Interstitial ruthenium (Ru_i) in monoclinic HfO2 (spin-polarized, total moment 0 μB at charge state 0 and 1 μB at charge state -1, not the lowest-energy structure but a metastable one at charge state 0) was studied in DD-r2SCAN (remark: a lower electronic state was found; one charge is never the lowest (negative U); the host also self-traps holes; such barriers missed their lab check, and real ones can be far lower), where its Marcus capture barrier (hole capture at charge -1) equals 1.68 eV.

Copper replacing silicon (Cu_Si) in alpha-quartz SiO2 (total magnetization (μB): 2 for q = -1, 1 for q = -2) was studied in HISS (remark: such barriers missed their lab check, and real ones can be far lower), where its Marcus capture barrier (electron capture at charge -1) equals 2.08 eV.